DFT results

Q: What does r²SCAN+D3(BJ) give for Al2InGaPSb3 in Amm2, no. 38?
A: The energy of mixing from In3GaPSb3 and Al3GaPSb3 in the Amm2 structure is 21.58 meV/atom.